wurtzite TeZn in P6_3mc (under +3.6% shear between [11-20] and [0001]) was studied in MACE-MPA-0 (machine-learned potential), where its strain energy E_s equals 2.146 meV atom⁻¹ and its shear stress equals 0.636 GPa. Within MACE-MPA-0 (machine-learned potential), Ga2AsSb in P3m1 (+2.4% uniaxial strain along [11-20]) is found to have a strain energy E_s of 3.164 meV atom⁻¹ and a stress along the uniaxial loading direction (positive for tension) of 1.573 GPa. Within PET-OMat-S (machine-learned potential), Ba2CaO6W in C2/m (under uniaxial strain of -2% in the [001] direction) is found to have a strain energy E_s of 2.981 meV atom⁻¹ and a stress along the uniaxial loading direction (positive for tension) of -3.075 GPa. Within HISS, In3N2P in P3m1 (+3% [11-20] uniaxial strain, lateral dimensions fixed) is found to have a strain energy E_s of 8.975 meV atom⁻¹ and a stress along the uniaxial loading direction (positive for tension) of 5.184 GPa. Within PBEsol, CdTe4Zn3 in R3m (under uniaxial strain of +1.5% in the [11-20] direction) is found to have a strain energy E_s of 1.130 meV atom⁻¹ and a stress along the uniaxial loading direction (positive for tension) of 0.816 GPa. Within MACE-MPA-0 (machine-learned potential), Cu3In2Ni in P-3m1 (+2.4% (10-10) biaxial strain, out-of-plane dimension fixed) is found to have a strain energy E_s of 12.22 meV atom⁻¹ and an average in-plane stress (tensile positive) of 5.107 GPa. Al2NP in P3m1 (+0.8% biaxial strain in the (11-20) plane) was studied in GAM, where its strain energy E_s equals 1.290 meV atom⁻¹ and its average in-plane stress (tensile positive) equals 1.806 GPa. Within HSE03, luzonite AsCu3S4 (+3% [100] uniaxial strain, lateral dimensions fixed) is found to have a strain energy E_s of 5.061 meV atom⁻¹ and a stress along the uniaxial loading direction (positive for tension) of 2.872 GPa. HfSe10Zr4 in P-3m1 (under uniaxial strain of +3% in the [11-20] direction) was studied in rVV10, where its strain energy E_s equals 6.830 meV atom⁻¹ and its stress along the uniaxial loading direction (positive for tension) equals 2.754 GPa. Within TM, F2Sr2Te2Zn in P-4m2 ((100) biaxial strain, ε = +2.4%) (remark: doubtful: the cell may not be fully relaxed) is found to have a strain energy E_s of 8.941 meV atom⁻¹. Within PBEsol, LaYTa2O8 in P2 (-1.2% biaxial strain in the (001) plane) is found to have a strain energy E_s of 2.923 meV atom⁻¹ and an average in-plane stress (tensile positive) of -3.100 GPa. CsKSb2SSe3 in P1 (-2.25% biaxial strain in the (001) plane) was studied in LDA, where its strain energy E_s equals 2.757 meV atom⁻¹ and its average in-plane stress (tensile positive) equals -0.605 GPa. NaAlAsH in P63mc (+2% uniaxial strain along [11-20], other dimensions held) was studied in MS-B86bl, where its strain energy E_s equals 2.052 meV atom⁻¹ and its stress along the uniaxial loading direction (positive for tension) equals 1.843 GPa. Within vdW-DF-C09, Mg2N2Zn in I4/mmm (under uniaxial strain of -2% in the [100] direction) is found to have a strain energy E_s of 3.836 meV atom⁻¹ and a stress along the uniaxial loading direction (positive for tension) of -5.138 GPa. Within r2SCAN, Ga4BAs5 in I-4m2 (+2% uniaxial strain along [100]) is found to have a strain energy E_s of 3.424 meV atom⁻¹ and a stress along the uniaxial loading direction (positive for tension) of 2.597 GPa. AgK2O4Sb in I-4 ((001) biaxial strain, ε = +1%) was studied in LDA, where its strain energy E_s equals 1.000 meV atom⁻¹ and its average in-plane stress (tensile positive) equals 0.968 GPa. Ba4CaTe5 in I4/mmm ((110) biaxial strain, ε = +0.8%) was studied in r2SCAN, where its strain energy E_s equals 1.333 meV atom⁻¹ and its average in-plane stress (tensile positive) equals 0.622 GPa. Within rVV10, Ga3InSTe3 in P3m1 ((0001) biaxial strain, ε = -2%) is found to have a strain energy E_s of 6.218 meV atom⁻¹ and an average in-plane stress (tensile positive) of -1.696 GPa. Within mBEEF, tetragonal rutile O2Sn (under uniaxial strain of +2.4% in the [001] direction) is found to have a strain energy E_s of 6.884 meV atom⁻¹ and a stress along the uniaxial loading direction (positive for tension) of 8.606 GPa. wurtzite SZn (under uniaxial strain of +0.75% in the [1-100] direction) was studied in Stillinger-Weber (force field), where its strain energy E_s equals 0.201 meV atom⁻¹ and its stress along the uniaxial loading direction (positive for tension) equals 0.418 GPa. Cs3Au2I in Immm (-3% uniaxial strain along [001]) was studied in r2SCAN, where its strain energy E_s equals 1.065 meV atom⁻¹ and its stress along the uniaxial loading direction (positive for tension) equals -0.212 GPa. MgSe5Zn4 in I-4m2 (-4.5% (001) biaxial strain, out-of-plane dimension fixed) was studied in PBEsol, where its strain energy E_s equals 42.83 meV atom⁻¹ and its average in-plane stress (tensile positive) equals -7.291 GPa. Within r2SCAN+D3(BJ)-ATM, AlAsIn3N2P in P1 (under uniaxial strain of -3% in the [001] direction) is found to have a strain energy E_s of 6.529 meV atom⁻¹ and a stress along the uniaxial loading direction (positive for tension) of -3.581 GPa. GaNbZn2 in P4/mmm (under uniaxial strain of -0.75% in the [100] direction) was studied in PET-OMat-S (machine-learned potential), where its strain energy E_s equals 0.491 meV atom⁻¹ and its stress along the uniaxial loading direction (positive for tension) equals -1.334 GPa.